Simulation summary

When InO(NO₃) (space group No. 14) is calculated with rev-vdW-DF2, the ΔEf is -0.85 eV per atom.